First-principles data

Task: estimate the RPBE on r2SCAN geometries result for antimony impurity atoms dissolved in tetragonal Ru₂Al₃ [I4/mmm] (rich limits set by the pure elements or spontaneous vacancies, ignoring other compounds) (remark: the same calculation in r2SCAN missed its lab check; this route is in doubt).
Answer: Ru-rich equilibrium activation enthalpy of diffusion via V_Ru, with its most stable site as the zero of energy 8.05 eV, equilibrium Ea for Al-vacancy-assisted diffusion from the ground-state site, Ru-rich 2.63 eV, equilibrium Ea for Ru-vacancy-assisted diffusion from the ground-state site, Al-rich 3.57 eV and Al-rich equilibrium activation enthalpy of diffusion via V_Al, with its most stable site as the zero of energy 3.75 eV

Q: What does RPBE on r2SCAN geometries give for dissolved Sc in RuSi [Pm-3m] (rich limits set by the pure elements or spontaneous vacancies, ignoring other compounds) (remark: the same calculation in r2SCAN missed its lab check; may not be converged with the cell's size; this route is in doubt)?
A: The Ru-rich equilibrium activation enthalpy of diffusion via V_Ru, with its most stable site as the zero of energy is 6.36 eV and the equilibrium Ea for Ru-vacancy-assisted diffusion from the ground-state site, Si-rich is 4.95 eV.